Calculations on Ba2SrTi3O9 [Amm2] (-2.25% uniaxial strain along [100]) with r²SCAN yield a longest Sr bond length in the first coordination shell of 3.044 Å and a strain averaged over the two transverse directions of 0.975 %.
Calculations on MoNbW2 [P2/m, #10] ((001)-plane biaxial strain: +1%) with r²SCAN yield a V/N of 16.5 Å^3/atom.